First-principles data

Task: estimate the BEEF-vdW result for monoclinic InHf2Zr3N4 in C2/m.
Answer: energy of formation -0.80 eV per atom

Q: What does r²SCAN give for cubic Be6NiO8 in Fm-3m?
A: The energy of formation is -2.13 eV per atom.

Task: estimate the rMS-RPBEl result for PdIn4 in P4/nbm (remark: doubtful: it includes the strain energy of another functional's geometry).
Answer: energy of formation -0.22 eV per atom

Task: estimate the mBEEF result for wolframite-type MgMoO4 in P2/c (remark: doubtful: it includes the strain energy of another functional's geometry).
Answer: energy of formation -2.52 eV per atom
Measurements on MgMoO4 (C2/m) find a formation enthalpy of -329.9 kcal/mol (298 K).

Task: estimate the vdW-DF-cx result for BaHfF6 in Cmme (remark: doubtful: it relaxed to a cell whose proportions differ from the given one's by over 8%).
Answer: energy of formation -4.21 eV per atom

Q: What does DFT-LDA give for monoclinic LuInI6 in C2 (remark: doubtful: it includes the strain energy of another functional's geometry)?
A: The energy of formation is -1.27 eV per atom.

Task: estimate the optB88-vdW result for monoclinic Ag2In5Sn in Cm (remark: doubtful: it includes the strain energy of another functional's geometry).
Answer: energy of formation 0.09 eV per atom

Q: What does rVV10 give for monoclinic SrZrO3 in C2/c (remark: doubtful: it includes the strain energy of another functional's geometry)?
A: The energy of formation is -3.42 eV per atom.
As measured, SrZrO3 (Pnma) has a formation enthalpy of -1767.3 kJ/mol (298 K).

Q: What does MACE-MPA-0 (machine-learned potential) give for monoclinic SrMgZn3O5 in Cm?
A: The energy of formation is -1.93 eV per atom.

Q: What does r²SCAN+SOC give for Hf4GaAsN2 in P-6m2 (remark: doubtful: it includes the strain energy of another functional's geometry)?
A: The energy of formation is -1.29 eV per atom.

Task: estimate the optB88-vdW result for hexagonal NbRuSi in P-62m (remark: doubtful: it includes the strain energy of another functional's geometry).
Answer: energy of formation -0.56 eV per atom

Q: What does GGA-PBEsol give for hexagonal Ta2PtAl3 in P63/mmc?
A: The energy of formation is -0.62 eV per atom.